When Lu2S3 (space group Pnma) (+1% uniaxial strain along [001]) is calculated with PBEsol, the conduction-band effective mass is 0.40 m_0.
We ran PBEsol on tetragonal ordered Zn0.5Cd0.5Te (space group P-4m2) and found that its conduction-band effective mass is 0.07 m_0.
When trigonal CrNaSe2 (space group P-3m1) is calculated with PBEsol, the conduction-band effective mass is 0.37 m_0.
We ran WC on monoclinic ZnAgPS2O2 (space group C2) and found that its conduction-band effective mass is 0.31 m_0.
When MgLa2HfO6 (space group R-3) (on the lattice of MgLa2GeO6) is calculated with vdW-DF-cx, the conduction-band effective mass is 1.89 m_0.
When triclinic GaSe2 (space group P1) (+1.6% [100] uniaxial strain) is calculated with r2SCAN, the conduction-band effective mass is 0.24 m_0.
We ran LDA on hexagonal CaHOBr (space group P63mc) and found that its conduction-band effective mass is 0.34 m_0.
We ran PBEsol on BaTeBr (space group Immm) (remark: doubtful) and found that its conduction-band effective mass is 0.21 m_0.
We ran r2SCAN on trigonal ytterbium oxysulfide (space group P-3m1) and found that its conduction-band effective mass is 0.65 m_0.
We ran rVV10 on ScOI (space group C2/m) and found that its conduction-band effective mass is 1.59 m_0.
When orthorhombic CdPb2S2Se (space group Imm2) is calculated with PBEsol, the conduction-band effective mass is 0.17 m_0.
When monoclinic C6H4S4 (space group P21/c) (under 4.5 GPa pressure) is calculated with r2SCAN+rVV10, the conduction-band effective mass is 0.99 m_0.
We ran r2SCAN on trigonal trimagnesium dinitride (space group P-3m1) (under biaxial strain of +1.5% in the (11-20) plane) and found that its conduction-band effective mass is 0.20 m_0.
When cubic ZrK2PoO6 (space group Fm-3m) is calculated with HSE06, the conduction-band effective mass is 0.34 m_0.
When cubic double perovskite PSN is calculated with r2SCAN, the conduction-band effective mass is 0.29 m_0.
When C4H7BrINTe2 (space group Cc) (at 3 GPa) is calculated with PBEsol, the conduction-band effective mass is 1.42 m_0.